Calculations on a (110)-oriented tetragonal Hf1 Zn8 surface (space group I4/mmm) (11.7 Å film) with r2SCAN yield a mean distance to the nearest neighbour of 2.665 Å, a distance between the film's outermost nuclei of 9.991 Å and a shortest distance between two atoms of 2.602 Å. Calculations on monoclinic Ir6 Mn1 Ti5 (space group P2/m) with MACE-MPA-0 (machine-learned potential) (remark: not the ground state; without LO-TO splitting) yield a highest zone-center phonon frequency of 338 cm-1. Calculations on v(Al)^{×} in orthorhombic Al1 Y4 Zn3 (space group Pmmm) (32-atom cell) with PBEsol yield a density of states within about 0.4 eV of the Fermi level of 0.866 states/eV per atom. Calculations on v(Li)^{×} in monoclinic Ca2 Li1 O6 Ru1 (space group P21/c) (40-atom cell) with PBEsol+DMFT yield a largest lasting moment of a d shell in the paramagnet of 0.408 μB and a largest instantaneous moment of a d shell of 1.729 μB. Calculations on Fe(Ru) in trigonal Ag1 F6 Ru1 (space group P-31c) (1 in 6) with optB88-vdW yield a net spin moment of the cell of 18 μB and a largest spin moment on one atom of 2.539 μB. With HSE06, we obtain for a (100)-oriented tetragonal Ag5 Cu3 surface (space group I4mm) (7.9 Å film) (remark: doubtful) a density of states within about 0.2 eV of the Fermi level of 0.288 states/eV per atom. With LDA, we obtain for a free-standing 2D crystal of monoclinic Co2 Mn1 Se6 (space group C2/m) (2 layers) a density of states within about 0.2 eV of the Fermi level of 0.435 states/eV per atom, a spin polarisation near the Fermi level of 5.26 % and a largest spin moment on one atom of 2.946 μB. With HSE06, we obtain for Ge(Ga) (next to 2 As and 2 P) in orthorhombic Al4 As3 Ga2 P3 (space group Pmm2) (1 in 4) a calculated widest gap near the Fermi level of 1.434 eV and a calculated gap between filled and empty levels of 0.000 eV. With r2SCAN, we obtain for rhombohedral Cd1 In1 P1 Se1 (space group R3m) a shear modulus (Hill average) of 24.35 GPa, a Young's modulus (Hill average) of 64.38 GPa, an elastic constant C11 of 98.49 GPa, an elastic constant C12 of 42.39 GPa, an elastic constant C13 of 37.97 GPa and an elastic constant C33 of 109.1 GPa. Calculations on monoclinic Co2 Ge3 O8 (space group C2/m) with PET-OMat-S (machine-learned potential) yield a bulk modulus of 145 GPa. Calculations on tetragonal As1 Ge1 Ni5 (space group P4/mmm) with PBEsol yield a density of states within about 0.4 eV of the Fermi level of 0.543 states/eV per atom. With AM05, we obtain for Nb(Pt) in L12 PtCu3 (1 in 8) (remark: doubtful: the average over energy may be far from the value at the Fermi level itself, and can even change the other way) a density of states within about 0.4 eV of the Fermi level of 0.469 states/eV per atom. Calculations on a neutral Mg-on-Ag antisite in Mg4RhPd2Ag (space group R-3m) (32-atom cell, from the pure elements) with PET-MAD-S 1.6 (machine-learned potential) yield a formation energy of 0.43 eV. With HSE06, we obtain for monoclinic calcium metaniobate (CaNb2O6) (space group C2/m) a calculated band gap of 5.36 eV. With r2SCAN, we obtain for B(i)^{×} in tetragonal In8 Ni1 Sc2 (space group P4/mmm) (33-atom cell, from the pure elements) a formation energy of 1.97 eV. With HSE06, we obtain for C(Ge)^{×} (next to 3 Ge and 1 Si) in trigonal C1 Ge3 Si2 (space group P3m1) (24-atom cell, from the pure elements) (remark: doubtful: it includes the strain energy of another functional's geometry) a formation energy of 0.89 eV.